Calculated properties

Formula, System, Theory, Remark, Gibbs free energy of reaction at 700 K and 1 bar [kJ mol⁻¹]
gas-phase reaction CuCp(PH3) → CuCp + PH3, -, ωB97M-V//PBE0-D3(BJ), this method missed its lab check, 60
gas-phase reaction LaCl3(py) → LaCl3 + pyridine, py: pyridine, ωB97M-V//PBE0-D3(BJ), not checked against measurements, 12
gas-phase reaction [Sc(SiH3)3]2 → 2 Sc(SiH3)3, -, ωB97M-V//PBE0-D3(BJ), "not checked against measurements; unsure, as CCSD(T) disagrees", 172